{"formula": "CuNiHfO4", "sg": "Pc", "xc": "r2SCAN+U", "crystal density [g cm⁻³]": 7.98, "decomposition energy (negative if stable) [meV atom⁻¹]": 57}
{"formula": "CrWN2", "sg": "Cmcm", "xc": "DFT (r2SCAN)", "crystal density [g cm⁻³]": 10.76, "decomposition energy (negative if stable) [meV atom⁻¹]": 53, "E_coh [eV atom⁻¹]": 5.88}
{"formula": "MnTa", "sg": "R-3m, rhombohedral", "xc": "DFT (r2SCAN)", "theoretical Eg [eV]": 0.00}
{"formula": "Co2Ni", "sg": "P-3m1, trigonal", "xc": "r2SCAN+rVV10", "magnetic moment per atom [μ_B/atom]": 1.43}
{"formula": "BaMn2O4", "sg": "I41/a", "xc": "hybrid DFT (HSE06)", "theoretical direct gap Eg^dir [eV]": 3.72}
{"formula": "CuN2Re", "sg": "P63/mmc, hexagonal", "xc": "DFT (r2SCAN)", "incompressibility [GPa]": 273}
{"formula": "AlCrFeScTe6", "sg": "P-1, triclinic", "xc": "r2SCAN+rVV10", "mean atomic volume [A^3/atom]": 29.1}
{"formula": "Ti2MoCrB8", "sg": "R3m", "xc": "DFT (r2SCAN)", "shear modulus [GPa]": 248, "E [GPa]": 566}
{"formula": "FeSb5Ti10", "sg": "I422, tetragonal", "xc": "DFT (r2SCAN)", "enthalpy of formation [eV atom⁻¹]": -0.53}
{"formula": "CaNaNb3O18Te3", "sg": "P-3m1, trigonal", "xc": "DFT (r2SCAN)", "incompressibility [GPa]": 104}
{"formula": "BaBe5P4", "sg": "P-1, triclinic", "xc": "diffusion Monte Carlo on cohesion (with LDA's fixed nodes, against r2SCAN)", "diffusion Monte Carlo correction to the cohesive energy [eV atom⁻¹]": -0.29}
{"formula": "CuPd2Ti", "sg": "P4/mmm, tetragonal", "xc": "DFT-LDA", "mean atomic volume [A^3/atom]": 13.5}
{"formula": "In2Se5Tl4", "sg": "P31m, trigonal", "xc": "HSE06+D3", "magnetic moment per atom [μ_B/atom]": 0.00}
{"formula": "N3VW", "sg": "Fddd, orthorhombic", "xc": "DFT (r2SCAN)", "remark": "the magnetic order is undecided", "maximum on-site magnetic moment [Bohr magnetons]": 0.14, "μ0M [T]": 0.04, "absolute value of the spin polarization at EF [%]": 29, "lowest energy among non-FM spin configurations, referenced to FM [meV per magnetic atom]": 0.0}
{"formula": "Mo2O6Sr", "sg": "Pbcn, orthorhombic", "xc": "DFT (r2SCAN)", "remark": "the magnetic order is undecided", "maximum on-site magnetic moment [Bohr magnetons]": 0.45, "μ0M [T]": 0.20, "lowest energy among non-FM spin configurations, referenced to FM [meV per magnetic atom]": 0.0}
{"formula": "CuFeKrNiS4", "sg": "C2/m, monoclinic", "xc": "r2SCAN+rVV10", "maximum on-site magnetic moment [Bohr magnetons]": 3.26, "μ0M [T]": 0.00, "absolute value of the spin polarization at EF [%]": 0.00}
{"formula": "HfNi2S6Zr", "sg": "P3m1, trigonal", "xc": "r2SCAN+rVV10", "mean atomic volume [A^3/atom]": 19.0}
{"formula": "Ca2Ge3O8", "sg": "R-3m", "xc": "r2SCANh", "mean atomic volume [A^3/atom]": 11.6}
{"formula": "Ba2FeCrO5", "sg": "P-3m1", "xc": "r2SCAN+U", "crystal density [g cm⁻³]": 5.33, "decomposition energy (negative if stable) [meV atom⁻¹]": 23}
{"formula": "(01-18)-oriented C3Ti2W2 surface", "sg": "R-3m, rhombohedral", "xc": "DFT (r2SCAN)", "specific surface energy [J/m^2]": 2.33}
{"formula": "CoO2Zn", "sg": "P3m1, trigonal", "xc": "r2SCAN+U", "energy gain ΔE of the spin-spiral (SS) state vs. the lowest collinear state [meV per magnetic atom]": 2.2, "real-space periodicity of the spiral magnetic order [Å]": 5, "angular deviation δθ from collinearity for the nearest twisted spin pair in the magnetic spiral [°]": 75, "spin rotation per unit length along the spiral propagation direction [° per nm]": 740}
{"formula": "Nb5O7", "sg": "Cmmm, orthorhombic", "xc": "DFT (r2SCAN)", "crystal density [g cm⁻³]": 6.52, "decomposition energy (negative if stable) [meV atom⁻¹]": 41, "E_coh [eV atom⁻¹]": 6.82, "DOS(EF) [per eV per atom]": 0.18}
{"formula": "(01-18)-oriented MnRuTc3V3 surface", "sg": "R3m, rhombohedral", "xc": "r2SCAN+rVV10", "specific surface energy [J/m^2]": 3.30}
{"formula": "BiVSiO6", "sg": "Pc", "xc": "r2SCAN+rVV10", "decomposition energy (negative if stable) [meV atom⁻¹]": 49, "E_coh [eV atom⁻¹]": 5.68}
{"formula": "AsFe2GeIn2O10Th4", "sg": "P4mm, tetragonal", "xc": "DFT (r2SCAN)", "crystal density [g cm⁻³]": 7.93, "E_coh [eV atom⁻¹]": 6.40, "DOS(EF) [per eV per atom]": 0.053}
{"formula": "Mn3Ti2Zr3", "sg": "R3m, rhombohedral", "xc": "DFT (r2SCAN)", "maximum on-site magnetic moment [Bohr magnetons]": 3.03, "μ0M [T]": 0.07, "absolute value of the spin polarization at EF [%]": 8}
{"formula": "B4Fe2V", "sg": "Immm, orthorhombic", "xc": "DFT (r2SCAN)", "magnetic moment per atom [μ_B/atom]": 0.00}
{"formula": "hexagonal NV2", "xc": "r2SCAN with the coupling to phonons", "r2SCAN Sommerfeld coefficient [mJ/(mol K²)]": 5.45}
{"formula": "Gd3O12Tl5", "sg": "P-3m1, trigonal", "xc": "DFT (r2SCAN)", "enthalpy of formation [eV atom⁻¹]": -1.84}
{"formula": "Ba3Cu2Ga", "sg": "P63/mcm", "xc": "DFT (r2SCAN)", "crystal density [g cm⁻³]": 4.46, "decomposition energy (negative if stable) [meV atom⁻¹]": 13, "E_coh [eV atom⁻¹]": 2.97, "DOS(EF) [per eV per atom]": 0.65}
{"formula": "Cu2O6TiZr", "sg": "C2/c, monoclinic", "xc": "DFT (r2SCAN)", "enthalpy of formation [eV atom⁻¹]": -2.32}
{"formula": "CdGeLi2Se4", "sg": "Pmn21, orthorhombic", "xc": "HSE06 with spin-orbit coupling", "theoretical Eg [eV]": 2.40, "experiment": "CdGeLi2Se4 (orthorhombic): band gap = 2.5 eV"}